DFT results

Q: What does r2SCAN+rVV10 give for the reaction Zr* + F* + SiBr4(g) → ZrBr* + SiFBr3(g) at the added Zr atom (originally bonded to 6 F) on β-ZrF4(100) with one added ZrF4 unit (1.54 nm² cell) (remark: not checked against measurements)?
A: The reaction energy for uptake of the ligand is -0.28 eV.

Task: estimate the ωB97X-D3(BJ) result for Al(CH3)2Cl + GeH2 → Al(GeH2Cl)(CH3)2 (insertion, gas phase) (remark: the bond is only partly broken in the product).
Answer: ΔrS(298 K, 1 bar) -160.5 J/(mol K) and ZPE contribution to the enthalpy of reaction 13.7 kJ/mol